Within ωB97M-V//r²SCAN+rVV10, the reaction Ru(CO)3(tmm·H)* + H2 → Ru(CO)2(tmm·H)(H2)* + CO on amorphous Al2O3 with 7.2 OH per nm², carrying the product of O-H* + Ru(tmm)(CO)3 → O-Ru(CO)3(tmm·H)* (1.11 nm² cell) (remark: not checked against measurements; one patch of a glass that a learned potential made; the precursor's own reaction is doubtful; the slab has a lower form) is found to have a reaction energy from the separated reactants to the adsorbed products of 0.57 eV, a ΔE, separated reactants → separated products of 0.83 eV and a desorption energy of the gaseous by-product of 0.25 eV. Within HSE06-D3(BJ)//r²SCAN+rVV10, the reaction EtOH → OEt* + H* (by O-H scission; EtOH = ethanol) on a-MoO3 with 4.1 OH/nm² (Mo native oxide model) (1.46 nm² cell) (remark: not checked against measurements; one patch of a glass that a learned potential made) is found to have a reaction energy from the separated reactants to the adsorbed products of -0.75 eV. Within RPBE//rev-vdW-DF2, splitting of chemisorbed C2H6 into adsorbed C2H5 and a hydrogen adatom on Si-terminated NbSi2(10-12) (remark: not checked against measurements) is found to have a reaction energy with each species adsorbed separately of -0.01 eV. Within RPBE//rev-vdW-DF2, the dissociation step *Co(CH2CHCH)(CO)3 → *Co(CO)3 + *CH2CHCH on the (100) facet of CoSi terminated by both Co and Si (remark: this method puts whole depositions too far uphill) is found to have a reaction energy with each species adsorbed separately of -1.15 eV. The reaction N-H* + Ru(cymene)(chd) → N-Ru(chd)(cymene·H)* (Ru(cymene)(chd) = (1,3-cyclohexadiene)(p-cymene)ruthenium) on a-Si3N4 surface bearing 4.3 NH2 groups and 4.3 NH groups per nm² (1.16 nm² cell) was studied in optB88-vdW//r²SCAN+rVV10 (remark: not checked against measurements; its edge-sharing tetrahedra may be unusually reactive; one patch of a glass that a learned potential made; the slab has a lower form), where its reaction energy from the separated reactants to the adsorbed products equals 0.08 eV. the reaction Mo((CH3)3CN)(NH3)* → Mo((CH3)3CN)* + NH3* on Mo/N-terminated β-Mo2N(001) was studied in optB88-vdW//rev-vdW-DF2 (remark: this method puts whole depositions too far uphill; the program warned about an electronic state), where its reaction energy with each species adsorbed separately equals -0.05 eV. The reaction Sc-O + H2O → Sc-OH + H-O of one molecule with one Sc-O bond in amorphous Sc2O3 (at one 2.14 Å bond picked as typical, with the attacked Sc bonded to 6 O, and the leaving O to 4 Sc at angles of 97°, 98° and 118° to the bond) was studied in r²SCAN on r²SCAN+rVV10 geometries (remark: the same calculation in r2SCAN+rVV10 missed its lab check on reaction energies; a learned potential made the glass; other bonds change too; the search is unsure in glasses with a metal; the attacked bond doesn't fully break), where its product-state energy with the free molecule plus empty glass as the zero of energy (negative = more stable) equals 1.74 eV. The reaction B-O + HF → B-F + H-O of one molecule with one B-O bond in B- and P-doped silica glass with B:P:Si = 3:2:14 (simulated as Si28B6P4O75) (at one 1.37 Å bond picked for a low transition state, with the attacked B bonded to 3 O, and the leaving O to 1 B and 1 Si at an angle of 127° to the bond) was studied in PBE0-D3(BJ) on r²SCAN+rVV10 geometries (remark: the same calculation in r2SCAN+rVV10 missed its lab check on reaction energies; the glass is a bond-switching model), where its product-state energy with the free molecule plus empty glass as the zero of energy (negative = more stable) equals -0.48 eV.